{"compound": "Ca2AgCu2", "space_group": "C2/c, No. 15", "method": "r²SCAN", "volume [Å³ per atom]": 21.2}
{"compound": "Ba3V4O13", "space_group": "C2/c, No. 15", "system": "bromine atom occupying an oxygen lattice site (site 1 of 7), 1/26 substitution", "method": "GGA-PBEsol", "computed widest gap near the Fermi level [eV]": 2.333, "computed gap between filled and empty levels [eV]": 0.436}
{"compound": "Mg2ZrFeRh4", "space_group": "P4/mmm", "method": "r2SCAN+rVV10", "density of states within about 0.4 eV of the Fermi level [states/eV per atom]": 0.266, "spin polarisation near the Fermi level [%]": 2.89, "largest spin moment on one atom [μB]": 3.498}
{"compound": "La2AgZn3Ga4", "space_group": "P-4m2", "system": "neutral Zn vacancy (4-fold site), 30-atom cell", "method": "r²SCAN", "mean outward shift of the defect site's first shell of neighbours [Å]": -0.033, "largest shift of a host atom [Å]": 0.087}
{"compound": "Cu2AlGaSe2Te2", "space_group": "C2", "method": "r²SCAN", "elastic Debye temperature [K]": 266.0}
{"compound": "Ba2TiRuO6", "space_group": "Cmmm, No. 65", "system": "potassium atom occupying a barium lattice site, 1/6 substitution", "method": "GGA-PBEsol", "remark": "doubtful", "substitution energy [eV]": 3.06}
{"compound": "MnRh2S4", "space_group": "I41/amd", "system": "Ni substituting for Mn, 1 in 4", "method": "GGA-PBEsol", "computed gap between filled and empty levels [eV]": 0.000}
{"compound": "SrCaScCuO6", "space_group": "F-43m, No. 216", "method": "SevenNet-0 (machine-learned potential)", "volume [Å³ per atom]": 12.2}
{"compound": "MgPt5As", "space_group": "P4/mmm", "system": "Sb substituting for As, 1 in 4", "method": "HSE", "density of states within about 0.4 eV of the Fermi level [states/eV per atom]": 0.334}
{"compound": "cubic BaFeO3", "system": "cadmium atom occupying an iron lattice site, 1/7 substitution", "method": "r²SCAN", "remark": "doubtful", "substitution energy [eV]": 1.49}
{"compound": "C54 TiSi2", "space_group": "Fddd", "system": "Ru substituting for Si, 1 in 24", "method": "HSE", "density of states within about 0.4 eV of the Fermi level [states/eV per atom]": 0.303}
{"compound": "Mn2CoIn", "space_group": "F-43m, No. 216", "system": "zinc atom occupying a cobalt lattice site, 1/8 substitution", "method": "N12", "remark": "doubtful", "density of states within about 0.4 eV of the Fermi level [states/eV per atom]": 0.915, "spin polarisation near the Fermi level [%]": 11.45, "net spin moment of the cell [μB]": 13.38, "largest spin moment on one atom [μB]": 3.240}
{"compound": "Li2BaSrBi2", "space_group": "P-3m1, No. 164", "system": "(11-20)-oriented surface, t_film = 7.4 Å", "method": "LDA", "computed smallest direct gap [eV]": 0.423}
{"compound": "Fe3Co2Pt4", "space_group": "C2/m", "system": "(001) surface, 15.0 Å film", "method": "GGA-PBEsol", "computed band gap [eV]": 0.00}
{"compound": "bct Sn", "space_group": "I4/mmm, No. 139", "system": "(101)-oriented surface, t_film = 7.7 Å", "method": "GGA-PBEsol", "remark": "doubtful", "density of states within about 0.2 eV of the Fermi level [states/eV per atom]": 0.582}
{"compound": "Ga6Al2P5Sb3", "space_group": "R3m, No. 160", "system": "neutral aluminum vacancy (site 2 of 2), supercell size: 48 atoms", "method": "r²SCAN", "mean outward shift of the defect site's first shell of neighbours [Å]": -0.336, "largest shift of a host atom [Å]": 0.391}